{"compound": "breakdown of CHCCC already adsorbed on ruthenium (0001) into CHC* and C2*", "method": "rev-vdW-DF2", "remark": "this method missed its lab check", "activation barrier from the adsorbed reactant [eV]": 1.25}